Computed values

Task: estimate the RPBE//r2SCAN+rVV10 result for the reaction CH3(g) + H* → CH4(g) (abstraction by a radical) at a surface C atom on H-saturated diamond(110) (1.07 nm² supercell) (remark: r2SCAN+rVV10 missed its lab check on barriers).
Answer: activation barrier (from the adsorbed state) 0.45 eV, transition-state energy (relative to the separated reactants) 0.51 eV, reverse barrier (from the adsorbed products) 1.09 eV and overall barrier (largest rise from any state to a later one, desorption included) 0.51 eV

Task: estimate the r2SCAN + T-matrix and Boltzmann transport result for an interstitial N atom in 4H-carborundum (4H polytype, -1 charge state, free-carrier scattering neglected, directionally averaged) (remark: this method missed its lab check on dopants that give free carriers; the defect's scattering is probably a little low; rough, as it's largely extrapolated to long waves).
Answer: lattice thermal conductivity at 300 K (1e21 defects/cm³) 75.5 W/(m K)